With r²SCAN+rVV10, we obtain for Zn-substituted rocksalt CaO (4 Zn_Ca per 16-f.u. cell) (SG P1, 1 SQS cell, unstressed) (remark: not checked against measurements; functionals give different space groups) an avg. bond distance for Ca of 2.348 Å, a shortest Ca–ligand distance of 2.292 Å, an effective coordination number (ECoN) of Ca of 6, a greatest distance of any Ca atom from its ideal site of 0.10 Å, an avg. bond distance for Zn of 2.222 Å and a shortest Zn–ligand distance of 2.075 Å.